Simulation summary

Compound, Symmetry, Functional, "ΔE_ads of Cl* (MLFF energy, MLFF-optimised geometry) [eV]", MLIP adsorption energy of OH (MLIP-relaxed structure) [eV], Difference in adsorption energies (Cl minus OH) from geometry optimisation with a machine-learned force field [eV]
CoB (111) surface, Cmcm, "PET-MAD, on a structure that it relaxed and DFT didn't", -0.83, -0.63, -0.19